First-principles data

monoclinic HfO₂ [P2₁/c, monoclinic], N replacing O paired with Zr replacing Hf (N_O–Zr_Hf), charge 0, spin 1/2, on the O site with 3 Hf at a mean 2.08 Å, about C1 symmetry, nucleus: Hf with 6 O at 2.04 to 2.23 Å and 1 N at 2.10 Å, 2.1 Å from the atom with the most spin by r2SCAN on HSE06 geometries (remark: this charge is never the stable one; the isotropic part lacks core polarization) => isotropic hyperfine coupling constant of ¹⁷⁷Hf -27.1 MHz, axial part (A∥ − A_iso)/2 of the ¹⁷⁷Hf hyperfine tensor -0.91 MHz